Calculated properties

LaFeGa5 (P4/mmm) by r2SCAN meta-GGA (remark: not the ground state; doubtful) -> near-Fermi-level density of states (DOS, window half-width ≈ 0.2 eV) 0.476 states/eV per atom
HfTiZn (P4/nmm) by vdW-DF3-opt2 -> near-Fermi-level density of states (DOS, window half-width ≈ 0.2 eV) 0.986 states/eV per atom
MnKS2 (I-4m2) by DFT (PBEsol) (remark: not the ground state) -> near-Fermi-level density of states (DOS, window half-width ≈ 0.2 eV) 0.396 states/eV per atom, average vF 3.146 10⁵ m/s, near-EF spin polarization 96.06 %, maximum local spin moment 3.449 μB
V2Te (P4/nmm) by HSE06+D3(BJ) -> near-Fermi-level density of states (DOS, window half-width ≈ 0.2 eV) 0.610 states/eV per atom
MnCo2Pb3 (Cmmm) by HSEsol -> near-Fermi-level density of states (DOS, window half-width ≈ 0.2 eV) 0.263 states/eV per atom, near-EF spin polarization 23.94 %, maximum local spin moment 4.153 μB
Mo7Ag (P4/mmm) by HISS -> near-Fermi-level density of states (DOS, window half-width ≈ 0.2 eV) 0.646 states/eV per atom
GaNi2Mn (Fm-3m) by WC -> near-Fermi-level density of states (DOS, window half-width ≈ 0.2 eV) 0.684 states/eV per atom, average vF 4.122 10⁵ m/s, near-EF spin polarization -30.78 %, maximum local spin moment 3.192 μB [measured: ordered moment 2.74 μB (L2_1, for Mn, extrapolated to 0 K, polarised neutron scattering)]
PbP (R3m) by rVV10 -> near-Fermi-level density of states (DOS, window half-width ≈ 0.2 eV) 0.296 states/eV per atom, average vF 5.072 10⁵ m/s
orthorhombic Cu2GeSe3, (010) biaxial strain, ε = -0.5% by TM -> near-Fermi-level density of states (DOS, window half-width ≈ 0.2 eV) 0.131 states/eV per atom
FeB2 (P63/mmc) by HSE06 hybrid DFT -> near-Fermi-level density of states (DOS, window half-width ≈ 0.2 eV) 0.166 states/eV per atom
Ga2RhIn3 (Immm), using the Mg3RhGa2 cell parameters by optB86b-vdW -> near-Fermi-level density of states (DOS, window half-width ≈ 0.2 eV) 0.463 states/eV per atom
Ga3InBSb5 (R3m) by HSE06 hybrid DFT -> near-Fermi-level density of states (DOS, window half-width ≈ 0.2 eV) 0.029 states/eV per atom
Zr2AuAg (Pmm2) by HSE06 hybrid DFT -> near-Fermi-level density of states (DOS, window half-width ≈ 0.2 eV) 0.703 states/eV per atom, average vF 4.527 10⁵ m/s
Sc2GeSe (R-3m), +2.25% [0001]/[1-100] shear strain by DFT-LDA -> near-Fermi-level density of states (DOS, window half-width ≈ 0.2 eV) 0.252 states/eV per atom, average vF 5.041 10⁵ m/s, strain energy 2.362 meV per atom, shear stress component 1.737 GPa
HfTi3Zn2 (P-3m1) by HSE06 hybrid DFT -> near-Fermi-level density of states (DOS, window half-width ≈ 0.2 eV) 0.311 states/eV per atom, near-EF spin polarization -22.54 %, maximum local spin moment 1.265 μB
SrCuO2 (Cmcm), +3.6% shear strain between [010] and [001] by BLYP -> near-Fermi-level density of states (DOS, window half-width ≈ 0.2 eV) 0.173 states/eV per atom
B5N3As2 (Imm2) by TASK -> near-Fermi-level density of states (DOS, window half-width ≈ 0.2 eV) 0.021 states/eV per atom
TaAu (P4/nmm) by N12 -> near-Fermi-level density of states (DOS, window half-width ≈ 0.2 eV) 1.019 states/eV per atom, average vF 3.145 10⁵ m/s
Zr2PtPd (Cmmm) by LDA (VWN) -> near-Fermi-level density of states (DOS, window half-width ≈ 0.2 eV) 1.081 states/eV per atom, average vF 4.450 10⁵ m/s
Hf3TiP4 (P3m1), at 5 GPa by DFT (PBEsol) -> near-Fermi-level density of states (DOS, window half-width ≈ 0.2 eV) 0.259 states/eV per atom
Sn2C (I-4m2) by DFT (PBEsol) -> near-Fermi-level density of states (DOS, window half-width ≈ 0.2 eV) 0.384 states/eV per atom
Ga5PtZr3 (P-62m) by vdW-DF-cx -> near-Fermi-level density of states (DOS, window half-width ≈ 0.2 eV) 0.562 states/eV per atom
HfTiSSe3 (P3m1), under an applied pressure of 1.5 GPa by DFT-LDA -> near-Fermi-level density of states (DOS, window half-width ≈ 0.2 eV) 0.193 states/eV per atom
Al2Cu2Pd2TiNb (P-4m2) by WC -> near-Fermi-level density of states (DOS, window half-width ≈ 0.2 eV) 0.333 states/eV per atom